First-principles data

When trigonal Cu₂PdTe₆ [No. 162] is calculated with r²SCAN, the density is 7.664 g/cc, the ⟨dNN⟩ is 2.706 Å, the unit cell dimension a is 6.978 Å, the lattice parameter c is 5.134 Å and the avg. NN distance at the Pd site (6 neighbors) is 2.705 Å.
We ran LDA on tetragonal TiLi₂Ag₂S₄ [No. 121] and found that its calculated energy band gap is 1.66 eV.
When trigonal Al₂Cr₃NbC₂ [No. 156] (-3% biaxial strain in the (0001) plane, other dimensions held) is calculated with r²SCAN, the ⟨dNN⟩ is 2.126 Å, the distance from carbon to the closest atom in its first coordination shell is 1.915 Å and the maximum first-shell C–neighbour separation r_max is 2.158 Å.
We ran MS0 on hexagonal zirconium(III) nitride (ZrN) [No. 189] (on the lattice of ZrO) and found that its average DOS within approximately ±0.2 eV of the Fermi level is 0.510 states/eV per atom.
We ran PBEsol on tetragonal In₂HgPt₃ [No. 123] (remark: doubtful) and found that its lattice parameter c is 11.18 Å.
When TiSi [Cmmm] (+1.5% uniaxial strain along [001], other dimensions held) is calculated with r²SCAN, the ⟨dNN⟩ is 2.659 Å, the distance from silicon to the closest atom in its first coordination shell is 2.659 Å and the maximum first-shell Si–neighbour separation r_max is 2.828 Å.
When tetragonal Pt₅Cr [No. 123] is calculated with MACE-MPA-0 (machine-learned potential), the G_VRH is 70.20 GPa, the E_VRH is 191.4 GPa, the C11 is 352.2 GPa, the C12 is 142.4 GPa, the C13 is 197.5 GPa and the C33 is 318.2 GPa.
We ran SG4 on cubic RuVLiSi [No. 216] and found that its isotropic aggregate VP is 7.204 km s⁻¹, its shear sound speed (polycrystalline) is 4.009 km s⁻¹ and its θD from the mean sound velocity is 577.8 K.